1. an adatom of Cu on free-standing monolayer h-BN: DFT-HSE06 (remark: such sites, shapes and spins missed their lab check) total magnetic moment (spin only) in charge state -1 0.0 Bohr magnetons, distance from Cu to the nearest B atom, charge state q = -1 2.22 Å, Bader net charge on copper in charge state -1 -0.50 e
2. 2% biaxially tensile-strained free-standing ML 2H-MoS₂ containing one Cl_S defect: DFT-HSE06 (remark: such sites, shapes and spins missed their lab check) total magnetic moment (spin only) in charge state +1 0.0 Bohr magnetons, distance from Cl to the nearest Mo atom, charge state q = +1 2.47 Å, Bader net charge on chlorine in charge state +1 -0.51 e, total magnetic moment (spin only) in charge state 0 1 Bohr magnetons, distance from Cl to the nearest Mo atom, charge state q = 0 2.48 Å, Bader net charge on chlorine in charge state 0 -0.55 e
3. O vacancy with added F near the amorphous SiO₂/amorphous InGaZnO₄ interface (model 2), at a depth of 0.4 Å in amorphous SiO₂ from interface 1: DFT-HSE06 (remark: one site in one model) spin-only total magnetic moment of the supercell, charge state 0 1 Bohr magnetons, minimum bond length at the F atom (F–Si bond), charge state 0 1.64 Å, IAO partial charge on F (charge state 0) -0.49 e, peak single-atom spin from Hirshfeld population analysis, on In, in the 0 charge state 0.52 Bohr magnetons
4. an O vacancy near the interface of HfO2/SiO2 on Si(001), 3.5 Å into the amorphous HfO2 from interface 2, the first interface of SiO2 with HfO2, at a site bonded to 3 Hf: DFT-HSE06 (remark: one site in one model; the defect moves or rebonds away from this site) spin-only total magnetic moment of the supercell, charge state +2 0.00 Bohr magnetons, shortest distance between Hf atoms on opposite sides of the vacancy, charge state +2 3.25 Å
5. one O atom on free-standing monolayer h-BN with a single B vacancy, where it lands: HSE06-D3(BJ) on r2SCAN+rVV10 geometries total spin magnetic moment 1 Bohr magnetons, calculated electronic bandgap at the Gamma point (periodic sheet, 71 atoms) 3.02 eV
6. interstitial H near the a-Al₂O₃/a-In₃GaZn₂O₈ interface, amorphous In₃GaZn₂O₈ layer, 2.5 Å away from interface 1, bonded to 1 oxygen atom(s) when the charge is +1 and 1 when it is -1: DFT-HSE06 (remark: one site in one model) spin-only total magnetic moment of the supercell, charge state +1 0.00 Bohr magnetons, minimum bond length at the H atom (H–O bond), charge state +1 0.962 Å, IAO partial charge on H (charge state +1) 0.39 e
7. oxygen vacancy near the a-Al₂O₃/a-InGa₃Zn₂O₈ interface, layer: amorphous Al₂O₃, distance from interface 1: 1.9 Å, bonded atoms: 2 Al + 1 Ga: DFT-HSE06 (remark: one site in one model) spin-only total magnetic moment of the supercell, charge state 0 0.00 Bohr magnetons, d_min(Al-Ga) across the vacancy, q = 0 3.17 Å
8. an O vacancy near the interface of amorphous Al2O3 on amorphous InGaZn4O7, 1.0 Å into the amorphous InGaZn4O7 from interface 1, at a site bonded to 1 Al + 2 Ga + 1 Zn: DFT-HSE06 (remark: one site in one model) spin-only total magnetic moment of the supercell, charge state +1 1 Bohr magnetons, shortest distance between Ga atoms on opposite sides of the vacancy, charge state +1 4.19 Å, peak single-atom spin from Hirshfeld population analysis, on Ga, in the +1 charge state 0.44 Bohr magnetons
9. near-interface V_Ge in a SiO₂/Si₀.₇₅Ge₀.₂₅(001) stack (Si₀.₇₅Ge₀.₂₅ strained to the Si lattice), in the Si₀.₇₅Ge₀.₂₅, 2.1 Å away from interface 1, site bonded to 1 germanium and 3 silicon atoms: DFT-HSE06 (remark: one site in one model) spin-only total magnetic moment of the supercell, charge state +2 0.00 Bohr magnetons, d_min(Si-Ge) across the vacancy, q = +2 2.47 Å
10. Si vacancy near the HfO₂/Si(001) interface, Si region, 1.7 Å from its upper (001) boundary with HfO₂ (interface no. 1), 4 Si in the site's first coordination shell: DFT-HSE06 (remark: one site in one model) spin-only total magnetic moment of the supercell, charge state 0 0.00 Bohr magnetons, shortest distance between Si atoms on opposite sides of the vacancy, charge state 0 2.90 Å
11. Si vacancy with added H near the interface of SiO2 on the polar faces of 4H-SiC, 3.2 Å from the SiO₂/4H-SiC(0001) Si-face interface (interface 1), on the 4H-SiC side: DFT-HSE06 (remark: one site in one model; the defect moves or rebonds away from this site) spin-only total magnetic moment of the supercell, charge state +1 0.00 Bohr magnetons, minimum bond length at the H atom (H–C bond), charge state +1 1.084 Å, IAO partial charge on H (charge state +1) 0.13 e
12. a Si vacancy near the interface of SiO2 on Si(001) (model 3), 0.6 Å into the Si from interface 2, at a site bonded to 2 O + 2 Si: DFT-HSE06 (remark: one site in one model) spin-only total magnetic moment of the supercell, charge state 0 0.00 Bohr magnetons, d_min(O-Si) across the vacancy, q = 0 1.63 Å
13. interstitial Fe inside the layer in free-standing monolayer 2H-MoTe2: DFT-HSE06 (remark: such sites, shapes and spins missed their lab check) total magnetic moment (spin only) in charge state 0 2 Bohr magnetons, distance from Fe to the nearest Mo atom, charge state q = 0 2.38 Å, Bader net charge on iron in charge state 0 0.20 e, distance from Fe to the nearest Mo atom, charge state q = -1 2.41 Å, Bader net charge on iron in charge state -1 0.24 e, distance from Fe to the nearest Mo atom, charge state q = -2 2.60 Å
14. a Si vacancy near the interface of pseudomorphic Si0.75Ge0.25 on Si(001), 7.5 Å into the Si from interface 1, at a site bonded to 4 Si: DFT-HSE06 (remark: one site in one model) spin-only total magnetic moment of the supercell, charge state +1 1 Bohr magnetons, shortest distance between Si atoms on opposite sides of the vacancy, charge state +1 3.16 Å, peak single-atom spin from Hirshfeld population analysis, on Si, in the +1 charge state 0.44 Bohr magnetons
15. oxygen vacancy near the a-Al₂O₃/a-InGaZnO₄ interface, layer: amorphous InGaZnO₄, distance from interface 2: 3.9 Å, bonded atoms: 3 Ga + 1 Zn: DFT-HSE06 (remark: one site in one model) spin-only total magnetic moment of the supercell, charge state +1 1 Bohr magnetons, d_min(Ga-Zn) across the vacancy, q = +1 2.78 Å, peak single-atom spin from Hirshfeld population analysis, on Ga, in the +1 charge state 0.27 Bohr magnetons
16. one P atom on free-standing monolayer h-BN with a divacancy, where it lands: rev-vdW-DF2 on r2SCAN+rVV10 geometries (remark: bonds of the sheet break open) total spin magnetic moment 1 Bohr magnetons